First-principles data

non-defect Si-O bond near the interface of a-SiO2 covered by a-La2O3, 2.7 Å into the amorphous SiO2 from interface 1, total charge 0, reaction: among the atoms of Si-O + HF, a step that breaks La-F, La-O, La-O, La-O, La-F, O-Si and O-H and forms La-O, La-O, La-O, La-O, La-H, O-H and Si-F
functional: r²SCAN+rVV10
remark: one path at one site in one model; a more direct path may be much lower; may include a change elsewhere in the stack; the top is that of the reactants' approach, before the bond breaks; not checked against measurements
E_TS relative to neutral site + HF(g): -0.65 eV